{"compound": "MgSnO2", "space_group": "Pmm2, orthorhombic", "system": "Pmm2-ordered, unlike-pair fraction 75%", "method": "LDA", "ΔE vs. Imma order [meV/atom]": 14.33}